Calculated properties

hybrid DFT (HSE06) gives Zn₂SSe (space group I4̄2d, no. 122) (+1% biaxial strain parallel to (110)) a V/N of 21.8 Å³/atom.